Simulation summary

[DFT (r2SCAN)] TiAuZn₄ (space group P6/mmm): shear modulus = 47.4 GPa, Young's modulus = 125 GPa, Poisson ratio = 0.32, density = 9.36 g/cm³, hydrostatic bulk modulus = 117 GPa, universal anisotropy index = 0.81
[DFT (r2SCAN)] SrAuIn6 (space group P4/mmm): states at the Fermi level = 0.32 per eV per atom
[DFT (r2SCAN)] MgPd3O6 (space group Cmmm): gap slope with pressure = 11.6 meV/GPa, calculated gap slope with log volume = -2.25 eV, calculated least direct gap slope with log volume = -2.14 eV, hydrostatic bulk modulus = 194 GPa
[r2SCAN+rVV10] C₆H₅Br₃Se (space group C2/c): electrons per atom (filled shells, C 2p) = 3.1, electrons per atom (filled shells, H 1s) = 0.7, band centre from the valence band top (filled shells, H 1s) = -5.57 eV, electrons per atom (filled shells, Se 4p) = 3.4, electrons per atom (filled shells, Br 4p) = 5.2, band centre from the valence band top (filled shells, Br 4p) = -1.84 eV
[r2SCAN shifted to the HSE06 gap] CaSiN₂ (space group P2₁/c): refractive index at long wavelengths = 2.04, electronic permittivity = 4.18, refractive index at 589 nm = 2.09, birefringence at long wavelengths = 0.022, birefringence at 589 nm = 0.023, Abbe number = 34
[DFT (r2SCAN)] Mg₂Ga₉Al (space group P4/mmm): mean Bader charge (Mg) = 1.58 e, mean Bader charge (Ga) = -0.43 e, mean Bader charge (Al) = 0.68 e
[r2SCAN+rVV10] C10H16BrN3 (space group Cc): electron mass (along c) = 2.2 m_e
[r2SCAN+U] Mg₂FeTaO₆ (space group P2₁/m): largest spin moment within a sphere = 4.01 μB, best other order less best altermagnet = -9.4 meV per magnetic atom
[DFT (r2SCAN)] ScZrIn2 (space group Cmmm): resistivity times mean free path along worst axis = 44.6 ×10⁻¹⁶ Ω m²
[DFT (r2SCAN)] LaNi₂Al₉ (space group I4₁/amd): plasma frequency = 3.62 eV, rms Fermi velocity = 4.57 ×10⁵ m/s, resistivity times mean free path = 18.6 ×10⁻¹⁶ Ω m², lowest plasma frequency = 3.17 eV, highest plasma frequency = 4.37 eV, resistivity times mean free path along best axis = 14.1 ×10⁻¹⁶ Ω m²
[r2SCAN+rVV10] TaI4 (space group C2/m): electrons per atom (filled shells, Ta 5d) = 3.8, band centre from the valence band top (filled shells, Ta 5d) = -2.72 eV, electrons per atom (filled shells, I 5p) = 5.1, band centre from the valence band top (filled shells, I 5p) = -2.53 eV
[r2SCAN+U] CaNiCoF₆ (space group P4₂nm): mean Bader charge (Ca) = 1.68 e, mean Bader charge (Ni) = 1.51 e, mean Bader charge (Co) = 1.56 e, mean Bader charge (F) = -0.79 e
[r2SCAN+rVV10] KAuTe (space group Pmma): calculated least direct gap = 0.91 eV, calculated band gap with spin-orbit coupling = 0.79 eV
[DFT (r2SCAN)] LaY3Co (space group C2/m): nearest neighbours (La–Co) = 2.39 Å, nearest neighbours (Y–Co) = 2.59 Å
[DFT (r2SCAN)] Na₃Ce₂PuS₆ (space group C2/m): magnetic moment = 0.00 μB per atom
[r2SCAN+rVV10] Li₃Ho₂YTe₆ (space group C2/m): hole mass (normal to the ab plane) = 0.36 m_e, hole mass (along b) = 0.87 m_e, hole mass (along a) = 0.89 m_e